Simulation summary

Compound & Space group & System & Theory & Remark & Result & lab value \\
\hline
NbS & P3m1 & Co substituting for Nb, 1 in 18 & PBEsol & - & density of states within about 0.4 eV of the Fermi level 0.522 states/eV per atom & - \\
BiAsSe$_3$ & R3m & two-dimensional (2D) nanosheet, 1-layer & HSE06 & - & calculated band gap 1.28 eV & - \\
SrAg$_2$GaSi(100) slab & I4mm & film thickness 8.9 Å & PBEsol & - & density of states within about 0.2 eV of the Fermi level 0.364 states/eV per atom & - \\
Cr$_4$AgZnTe$_4$Se$_4$ & Imm2 & - & PBEsol & - & volume 22.8 Å³/atom & - \\
Zr$_3$Nb$_2$N$_5$ & C2/m & - & r2SCAN & - & density of states within about 0.2 eV of the Fermi level 0.304 states/eV per atom & - \\
BaPtZn$_3$(100) slab & I4mm & film thickness 8.8 Å & LDA & doubtful: the cells may differ in a second way, such as a distortion that only some of them made, so their differences needn't come from the stated change & density of states within about 0.2 eV of the Fermi level 0.535 states/eV per atom & - \\
dugganite-type Pb$_3$Zn$_3$V$_2$TeO$_{14}$ & - & point defect Al$_\text{Pb}$, 1 in every 6 substituted & PBEsol & - & calculated widest gap near the Fermi level 2.283 eV; calculated gap between filled and empty levels 0.061 eV & undoped Pb3Zn3V2TeO14 (trigonal, P321): band gap = 3.68 eV \\
Sc$_3$NbPd$_{12}$ & P4/mmm & neutral point defect V$_\text{Pd}$ (site 3 of 5), 32 atoms/cell & r2SCAN & - & density of states within about 0.4 eV of the Fermi level 0.344 states/eV per atom & - \\
CrMnFeNi5 & Immm & - & SOGGA & doubtful & net magnetic moment 0.69 μB/atom & - \\
rock-salt SnSe & Fm-3m & Hf substituting for Sn, 3.7% Hf & HSE06 & doubtful & net spin moment of the cell 0.000 μB & - \\
B$_5$N$_4$P(100) slab & I$\bar{4}$ & film thickness 12.1 Å & HSE06 & - & surface energy 3.94 J/m2 & - \\
CaMnIrGe$_2$ & I$\bar{4}$m2 & point defect Ni$_\text{Ir}$, doped with 20% nickel & HSE06 & - & density of states within about 0.4 eV of the Fermi level 0.320 states/eV per atom; spin polarisation near the Fermi level 11.84 %; net spin moment of the cell 18.01 μB; largest spin moment on one atom 4.029 μB & - \\